* trigonal BaCdIrZn6 [P3m1]: PET-OMat-S (machine-learned potential) C44 17.99 GPa, νH 0.386, speed of sound (longitudinal, polycrystalline) 3.048 km s⁻¹, S-wave velocity of the polycrystalline material 1.311 km s⁻¹, Debye temperature (elastic) 163.9 K
* rhombohedral In2Ga2PSb3 [R-3m]: SevenNet-0 (machine-learned potential) C44 23.62 GPa, νH 0.354, speed of sound (longitudinal, polycrystalline) 3.224 km s⁻¹, S-wave velocity of the polycrystalline material 1.532 km s⁻¹, Debye temperature (elastic) 176.4 K
* CoAg3Sn4 [P-3m1]: MACE-MPA-0 (machine-learned potential) C44 27.05 GPa, νH 0.367, speed of sound (longitudinal, polycrystalline) 3.258 km s⁻¹, S-wave velocity of the polycrystalline material 1.494 km s⁻¹, Debye temperature (elastic) 178.9 K
* Nb5Cr2 [R-3m]: PET-OMat-S (machine-learned potential) C44 49.69 GPa, νH 0.434, speed of sound (longitudinal, polycrystalline) 5.119 km s⁻¹, S-wave velocity of the polycrystalline material 1.750 km s⁻¹, Debye temperature (elastic) 233.1 K
* tetragonal Cs2WBr4I2 [I4/mmm]: SevenNet-l3i5 (machine-learned potential) C44 4.31 GPa, νH 0.323, speed of sound (longitudinal, polycrystalline) 1.637 km s⁻¹, S-wave velocity of the polycrystalline material 0.838 km s⁻¹, Debye temperature (elastic) 81.53 K
* rhombohedral Mg2AsBiO6 [R3]: MACE-MPA-0 (machine-learned potential) C44 57.69 GPa, νH 0.304, speed of sound (longitudinal, polycrystalline) 5.965 km s⁻¹, S-wave velocity of the polycrystalline material 3.164 km s⁻¹, Debye temperature (elastic) 463.0 K
* tetragonal TiMoPt4Ag2 [P-4m2]: EAM (force field) C44 65.53 GPa, νH 0.391, speed of sound (longitudinal, polycrystalline) 4.021 km s⁻¹, S-wave velocity of the polycrystalline material 1.703 km s⁻¹, Debye temperature (elastic) 229.2 K
* tetragonal CeLuK2F8 [P4/mmm]: SevenNet-0 (machine-learned potential) C44 16.52 GPa, νH 0.288, speed of sound (longitudinal, polycrystalline) 4.287 km s⁻¹, S-wave velocity of the polycrystalline material 2.338 km s⁻¹, Debye temperature (elastic) 307.9 K
* tetragonal Fe7Mn3PdNi3 [P4mm]: PET-OMat-S (machine-learned potential) C44 136.1 GPa, νH 0.233, speed of sound (longitudinal, polycrystalline) 5.689 km s⁻¹, S-wave velocity of the polycrystalline material 3.355 km s⁻¹, Debye temperature (elastic) 492.6 K
* tetragonal CuTlTe2 [P-4m2]: WC C44 22.09 GPa, νH 0.344, speed of sound (longitudinal, polycrystalline) 3.058 km s⁻¹, S-wave velocity of the polycrystalline material 1.490 km s⁻¹, Debye temperature (elastic) 157.6 K
* hexagonal ScHfN [P-6m2]: PET-MAD-S 1.6 (machine-learned potential) C44 71.34 GPa, νH 0.194, speed of sound (longitudinal, polycrystalline) 5.449 km s⁻¹, S-wave velocity of the polycrystalline material 3.357 km s⁻¹, Debye temperature (elastic) 444.2 K
* tetragonal MgCo4Zn3 [P4/mmm]: MACE-MPA-0 (machine-learned potential) (remark: doubtful: it relaxed to a cell whose proportions differ from the given one's by over 8%) C44 84.53 GPa, νH 0.350
* rhombohedral CsTcF6 [R-3m]: PET-MAD-S 1.6 (machine-learned potential) C44 7.61 GPa, νH 0.355, speed of sound (longitudinal, polycrystalline) 2.270 km s⁻¹, S-wave velocity of the polycrystalline material 1.075 km s⁻¹, Debye temperature (elastic) 137.4 K
* tetragonal VNO5 [P4/nmm]: SevenNet-0+D3(BJ) (machine-learned potential) C44 24.64 GPa, νH 0.257, speed of sound (longitudinal, polycrystalline) 6.767 km s⁻¹, S-wave velocity of the polycrystalline material 3.873 km s⁻¹, Debye temperature (elastic) 579.4 K
* InAlPBi [P3m1], on the lattice of InAlPSb: r²SCAN C44 20.44 GPa, νH 0.318, speed of sound (longitudinal, polycrystalline) 4.208 km s⁻¹, S-wave velocity of the polycrystalline material 2.175 km s⁻¹, Debye temperature (elastic) 240.1 K
* In4PAs2Sb [P-4m2]: MACE-MPA-0 (machine-learned potential) C44 29.61 GPa, νH 0.325, empirically predicted hardness HV 3.091 GPa, speed of sound (longitudinal, polycrystalline) 3.896 km s⁻¹, S-wave velocity of the polycrystalline material 1.984 km s⁻¹, Debye temperature (elastic) 212.1 K
* Sc2Rh4ZnAl [R-3m]: PET-OMat-S (machine-learned potential) C44 68.46 GPa, νH 0.302, speed of sound (longitudinal, polycrystalline) 5.495 km s⁻¹, S-wave velocity of the polycrystalline material 2.925 km s⁻¹, Debye temperature (elastic) 393.1 K
* tetragonal Pt4Rh [I4/m]: SevenNet-l3i5 (machine-learned potential) C44 87.20 GPa, νH 0.379, speed of sound (longitudinal, polycrystalline) 4.115 km s⁻¹, S-wave velocity of the polycrystalline material 1.818 km s⁻¹, Debye temperature (elastic) 245.5 K
* hexagonal Mg3N2 [P63/mmc]: PET-OMAD-S (machine-learned potential) C44 82.95 GPa, νH 0.231, speed of sound (longitudinal, polycrystalline) 8.869 km s⁻¹, S-wave velocity of the polycrystalline material 5.245 km s⁻¹, Debye temperature (elastic) 743.5 K
* tetragonal MgGeS2 [P4/mmm]: PET-OMat-S (machine-learned potential) C44 34.64 GPa, νH 0.232, speed of sound (longitudinal, polycrystalline) 6.031 km s⁻¹, S-wave velocity of the polycrystalline material 3.561 km s⁻¹, Debye temperature (elastic) 439.9 K
* tetragonal VRe7 [P4/mmm]: PET-OMat-S (machine-learned potential) C44 146.0 GPa, νH 0.361, speed of sound (longitudinal, polycrystalline) 4.910 km s⁻¹, S-wave velocity of the polycrystalline material 2.292 km s⁻¹, Debye temperature (elastic) 312.1 K
* rhombohedral Mg2PtGaO6 [R3]: SevenNet-l3i5 (machine-learned potential) C44 57.25 GPa, νH 0.332, speed of sound (longitudinal, polycrystalline) 6.058 km s⁻¹, S-wave velocity of the polycrystalline material 3.040 km s⁻¹, Debye temperature (elastic) 461.5 K
* rhombohedral K3TaSeTe3 [R3m]: r²SCAN C44 5.70 GPa
* ZrNiSi [P-62m]: PET-OMat-S (machine-learned potential) C44 115.9 GPa, νH 0.304, speed of sound (longitudinal, polycrystalline) 6.072 km s⁻¹, S-wave velocity of the polycrystalline material 3.222 km s⁻¹, Debye temperature (elastic) 434.1 K